The band of the umbrella of CH3 bonded to Si (3 modes per cell) at the reacting site after the step SiMe3(NMe2) → SiMe3* + NMe2* on bare p(2x2) Ge(100) slab with buckled Ge–Ge dimers (cell area 1.3 nm²) was studied in PBEsol (remark: not checked against measurements; the product may have lower forms; rough, from few k-points), where its integrated IR absorption intensity per cell, summed over both in-plane polarisations equals 230 km/mol. TaI5 + PH3 → Ta(PH2)I4 + HI (gas-phase protonolysis) was studied in ωB97X-D3(BJ), where its distance between the Ta and I atoms of the reacting bond in the first reactant equals 2.61 Å, its MBO(Ta–I) for the reacting bond in the first reactant equals 1.26, its Hirshfeld charge q_Ta in reactant 1 equals 0.34 e, its reacting H-P bond distance in reactant 2 equals 1.42 Å and its MBO(H–P) for the reacting bond in the second reactant equals 0.98. Within r2SCAN+rVV10 with HSE06 band edges, a K interstitial defect (K(i)) in gallium(III) antimonide (remark: a lower state may be missing) is found to have a maximum stable charge state, q_max of 1 e and a lowest stable charge state q of 0.00 e. An O atom (bonded to 1 In and 2 Ga at 1.86 to 2.26 Å) in a-InGaO (In:Ga = 2:1) (melt-quench model no. 7, without defects) was studied in LAK on r2SCAN geometries (remark: such values missed their lab check; a learned potential made the glass), where its ¹⁷O C_Q equals -3.64 MHz.